## In2Ni9W (#123)
r2SCAN results
shortest Ni–Ni distance: 2.50 angstrom
shortest W–Ni bond length: 2.50 angstrom
shortest Ni–In bond length: 2.59 angstrom

## Ni2ScYSb2 (#6)
r2SCAN results
shortest Ni–Sb bond length: 2.59 angstrom
shortest Sc–Ni bond length: 2.60 angstrom
shortest Y–Ni bond length: 2.69 angstrom

## HfNb2As (Cmcm)
r2SCAN results
shortest Nb–As bond length: 2.62 angstrom
shortest Hf–As bond length: 2.79 angstrom

## FrSbAs2O8 (#147)
r2SCAN results
shortest As–O bond length: 1.63 angstrom
shortest Sb–O bond length: 1.97 angstrom
shortest Fr–O bond length: 3.22 angstrom

## Ga4Co3Mn (#123)
r2SCAN results
shortest Co–Ga bond length: 2.46 angstrom
shortest Mn–Ga bond length: 2.63 angstrom

## W2TaSe4S2 (#160)
r2SCAN+rVV10 results
shortest Ta–S bond length: 2.47 angstrom
shortest W–Se bond length: 2.53 angstrom

## AcTl5Se4 (#12)
r2SCAN+rVV10 results
shortest Tl–Se bond length: 2.96 angstrom
shortest Ac–Se bond length: 3.07 angstrom

## CrAg3Cl7 (#8)
r2SCAN+U+rVV10 results
shortest Cr–Cl bond length: 2.30 angstrom
shortest Ag–Cl bond length: 2.48 angstrom

## C10H13NO3 (#2)
r2SCAN+rVV10 results
shortest H–N bond length: 1.02 angstrom
shortest C–H bond length: 1.09 angstrom
shortest C–O bond length: 1.22 angstrom
shortest C–N bond length: 1.36 angstrom
shortest C–C distance: 1.40 angstrom

## Al2Ga5Sc5 (#12)
r2SCAN results
shortest Ga–Al bond length: 2.53 angstrom
shortest Ga–Ga distance: 2.71 angstrom
shortest Sc–Ga bond length: 2.82 angstrom
shortest Sc–Al bond length: 2.89 angstrom

## BaZnMnF6 (P312)
r2SCAN+U results
shortest Zn–F bond length: 2.04 angstrom
shortest Mn–F bond length: 2.12 angstrom
shortest Ba–F bond length: 2.62 angstrom

## Li5InSe4 (Pmmn)
r2SCAN results
shortest Li–Se bond length: 2.52 angstrom
shortest In–Se bond length: 2.57 angstrom